DFT results

the aqueous reaction CH3COOH + SiF3(NHSiH3) → SiF3(OC(O)(CH3)) + SiH3(NH2) (undissociated molecules at 1 mol/L in pure water, no explicit solvent) was studied in r2SCAN-D4/SMD//B3LYP-D4 (remark: checked against only a few measurements), where its free energy of reaction ΔGr (T = 25 °C) equals 6.4 kJ/mol.
Within ωB97M-V/C-PCM//B3LYP-D4, the aqueous reaction HF + Ge(OH)3(OGeF(OH)2) → GeF2(OH)2 + Ge(OH)4 (undissociated molecules at 1 mol/L in pure water, no explicit solvent) (remark: checked against only a few measurements) is found to have a free energy of reaction ΔGr (T = 25 °C) of -14.5 kJ/mol.
the reaction of HF with Zr(OH)₃(NHZrF₃) in water to give ZrF₄ and Zr(OH)₃(NH₂) (undissociated molecules at 1 mol/L in pure water, no explicit solvent) was studied in ωB97M-V/C-PCM//B3LYP-D4 (remark: checked against only a few measurements), where its free energy of reaction ΔGr (T = 25 °C) equals -80.8 kJ/mol.
the aqueous reaction HF + SiH(SiH3)2(OSiH3) → SiF(SiH3)2(OSiH3) + H2 (undissociated molecules at 1 mol/L in pure water, no explicit solvent) was studied in ωB97M-V/SMD//B3LYP-D4 (remark: checked against only a few measurements; the continuum hydrates HF too weakly), where its free energy of reaction ΔGr (T = 25 °C) equals -105.6 kJ/mol and its ΔE_rxn (electronic) equals -102.0 kJ/mol.
Within r2SCAN-D4/SMD//B3LYP-D4, the aqueous reaction HCl + GaCl2(AsH2)(H2O) → AsH3 + GaCl3(H2O) (undissociated molecules at 1 mol/L in pure water, no explicit solvent) (remark: checked against only a few measurements) is found to have a free energy of reaction ΔGr (T = 25 °C) of -55.1 kJ/mol.
the aqueous reaction HF + H10O7Si5 (SMILES O[Si]1(O)O[SiH2]O[SiH2]O[SiH2]O[SiH2]O1) → SiF(OH)2(OSiH2OSiH2OSiH2OSiH2OH) (undissociated molecules at 1 mol/L in pure water, no explicit solvent) was studied in ωB97M-V/C-PCM//B3LYP-D4 (remark: checked against only a few measurements), where its free energy of reaction ΔGr (T = 25 °C) equals -8.6 kJ/mol.
Within LC-ωPBE-D3(BJ)/SMD//B3LYP-D4, the reaction H₃PO₄ + Ti(OH)₃(OTi(OH)₃) → Ti(OH)₃(OP(O)(OH)₂) + Ti(OH)₄ in aqueous solution (undissociated molecules at 1 mol/L in pure water, no explicit solvent) (remark: checked against only a few measurements) is found to have a free energy of reaction ΔGr (T = 25 °C) of -2.8 kJ/mol.
Within PBE0-D3(BJ)/SMD//B3LYP-D4, the reaction of SiF₂(OSiH₃)₂ with H₂O in water to give SiH₃(OH) and SiF₂(OH)(OSiH₃) (undissociated molecules at 1 mol/L in pure water, no explicit solvent) (remark: checked against only a few measurements) is found to have a free energy of reaction ΔGr (T = 25 °C) of 7.6 kJ/mol.